DFT results

formula & space group & case & method & result \\
\hline
ordered Rb0.5Na2.5As(010) surface & Immm & 4.5 Å thick & HSE06 & nearest-neighbor distance averaged over all atoms 2.999 Å; film thickness measured between the outermost atomic centers 3.016 Å; smallest interatomic separation 2.842 Å \\
TiFe2Al5(100) surface & I4/mmm & 7.8 Å thick & r²SCAN & nearest-neighbor distance averaged over all atoms 2.567 Å; film thickness measured between the outermost atomic centers 5.941 Å; smallest interatomic separation 2.415 Å \\
Y2HfP3(001) surface & I4/mmm & 16.3 Å thick & r²SCAN & nearest-neighbor distance averaged over all atoms 2.672 Å; film thickness measured between the outermost atomic centers 13.65 Å; smallest interatomic separation 2.628 Å \\
MoB & - & (100) film, about 8 Å thick, with Fe for the outermost Mo & PBEsol & nearest-neighbor distance averaged over all atoms 2.005 Å; thickness excluding van der Waals radii 6.076 Å; shortest interatomic distance between a substituted site and the remainder of the film 2.050 Å \\
RbK3Na2As2(11-20) surface & P3m1 & 5.3 Å thick & HSE06 & nearest-neighbor distance averaged over all atoms 3.133 Å; film thickness measured between the outermost atomic centers 3.551 Å; smallest interatomic separation 2.785 Å \\
Pt3AgCu8 & - & (001)-oriented film, parent-cubic {111} orientation, thickness of about 13 Å, with replacement of the outermost copper by nickel & PBEsol & nearest-neighbor distance averaged over all atoms 2.557 Å; thickness excluding van der Waals radii 10.72 Å; shortest interatomic distance between a substituted site and the remainder of the film 2.540 Å \\
Zr3N2(11-20) surface & R3m & 6.4 Å thick & r²SCAN & nearest-neighbor distance averaged over all atoms 2.108 Å; film thickness measured between the outermost atomic centers 4.887 Å; smallest interatomic separation 2.014 Å \\
Mn4AuC2As(11-20) surface & P-6m2 & 5.9 Å thick & r²SCAN & nearest-neighbor distance averaged over all atoms 2.105 Å; film thickness measured between the outermost atomic centers 5.396 Å; smallest interatomic separation 1.922 Å \\
Nb2S(100) surface & P4/nmm & 8.3 Å thick & r²SCAN & nearest-neighbor distance averaged over all atoms 2.528 Å; film thickness measured between the outermost atomic centers 6.881 Å; smallest interatomic separation 2.421 Å \\
ordered AlP0.75As0.25(11-20) surface & P3m1 & 9.7 Å thick & HSE06 & nearest-neighbor distance averaged over all atoms 2.346 Å; film thickness measured between the outermost atomic centers 8.428 Å; smallest interatomic separation 2.290 Å \\
TlFeS2(100) surface & C2/m & 5.0 Å thick & r²SCAN & nearest-neighbor distance averaged over all atoms 2.392 Å; film thickness measured between the outermost atomic centers 3.600 Å; smallest interatomic separation 2.203 Å \\
Ti2RuNi2Al5(101) surface & P4/mmm & 11.4 Å thick & r²SCAN & nearest-neighbor distance averaged over all atoms 2.540 Å; film thickness measured between the outermost atomic centers 10.87 Å; smallest interatomic separation 2.371 Å \\
Ni3Cu(010) surface & C2/m & 3.7 Å thick & PBEsol & nearest-neighbor distance averaged over all atoms 2.337 Å; film thickness measured between the outermost atomic centers 2.438 Å; smallest interatomic separation 2.257 Å \\
Ru4Pt & P63/mmc & (10-10) surface, 9.4 Å film & r²SCAN & nearest-neighbor distance averaged over all atoms 2.601 Å; film thickness measured between the outermost atomic centers 7.573 Å; smallest interatomic separation 2.543 Å \\
In2AlAs3 & P-3m1 & (10-10) surface, 6.8 Å film & PBEsol & nearest-neighbor distance averaged over all atoms 2.635 Å; film thickness measured between the outermost atomic centers 7.076 Å; smallest interatomic separation 2.520 Å \\
Ru4FeGa5(110) surface & P4/mmm & 4.2 Å thick & PBEsol & nearest-neighbor distance averaged over all atoms 2.533 Å; film thickness measured between the outermost atomic centers 2.711 Å; smallest interatomic separation 2.487 Å \\